First-principles data

Crystal  Case  Method  Remark  Orders of magnitude by which uptake on W(110) is faster than on Si3N4 at 150 °C  Orders of magnitude by which uptake on W(110) is faster than on Si3N4 at 250 °C
bare W(110) versus amorphous Si3N4 with 4.3 NH2 and 4.3 NH per nm²  initial uptake of HfCl4 after the inhibitor 1,2,4-triazole (100 Pa; a full layer wherever it stays), precursor partial pressure 10 Pa  transition-state theory on rev-vdW-DF2//r2SCAN+rVV10 (no better than guessing on published processes)  this method missed its lab check on sticking probabilities; first steps on ideal surfaces, not a film's selectivity; one patch of a glass that a learned potential made; the slab has a lower form; this approach missed its lab check on selectivity; uptake on Si3N4 may be too high; uptake on W(110) may be too high  0.0  -0.5